Computed values

hybrid DFT (HSE06) predicts that an O–vacancy defect pair (O_{C}–V_{Si}) in 4H-SiC (4H polytype, charge -1, spin 1/2, on the hexagonal site of C and the quasi-cubic site of Si, about C1 symmetry, nucleus: C with 4 Si at 1.88 to 1.90 Å, 2.92 Å from the atom with the most spin) has a ¹³C Fermi contact term a of 20.2 MHz, a ¹³C anisotropic hyperfine parameter b (A∥ = a + 2b) of 3.98 MHz, a spin-up minus spin-down electron count in the atom's Voronoi cell of 0.037 electrons, a local s-channel spin population (PAW-sphere projection) of 0.003 electrons and a local p-channel spin population (PAW-sphere projection) of 0.020 electrons.